Simulation summary

formula; space group; method; mixing enthalpy with respect to P21/m Ba2SiTe4 and P21/m Ba2GeTe4 [meV/atom]
monoclinic ordered Ba2Si0.5Ge0.5Te4; Pm, No. 6; SCAN+rVV10; 0.638